the aqueous equilibrium [Al(H2O)6]³⁺ + C7H3NO4²⁻ ⇌ [Al(C7H3NO4)(H2O)3]⁺ + 3 H2O, ligand, in any protonation state: dipicolinate
functional: ωB97M-V/C-PCM//B3LYP-D4 with no outer waters
remark: the same calculation in ωB97M-V/SMD missed its lab check
binding constant expressed as log10 K at 25 °C: 41.0

bare C54-TiSi2(001), C atom (bonded to H and 2 C; one of 4 alike) of intact adsorbed RuCp2, coverage 0.64 per nm²
functional: r2SCAN+rVV10
remark: the thin slab distorts; the surface is metastable, as it has a lower form; partly dissociated, with a bond stretched by over 18%
C-H bond distance: 1.08 Å
min. C-C bond distance: 1.36 Å
maximum bond distance r_max(C–C): 1.45 Å
height above the topmost non-hydrogen atom of the adsorbate-free surface: 4.4 Å

beta-Si3N4 (P63/m), vanadium substitutional on silicon, total magnetic moment 0 μB for q = +1 and 1 μB for q = 0
functional: HISS
remark: such values missed their lab check
emission linewidth at 0 K for electron capture by the +1 charge state: 0.67 eV

O_i defect in amorphous In-Ga-Zn oxide, cation ratio In:Ga:Zn = 4:2:3, at a site where it rests at charge 0 as a peroxide ion, with O bonded to Ga at 1.89 Å, Zn at 2.09 Å, and O bonded to Ga at 2.05 Å, Zn at 2.25 Å, In at 2.40 Å, Fermi level at the conduction band minimum, against ½O2
functional: HSE06 (relaxed in HSE06)
remark: a learned potential made the glass; not checked against measurements, and a related check on crystals missed; one site in one model
defect formation energy E^f[X^q] for q = 0: 0.82 eV
defect formation energy E^f[X^q] for q = -1: 0.95 eV
defect formation energy E^f[X^q] for q = -2: -0.30 eV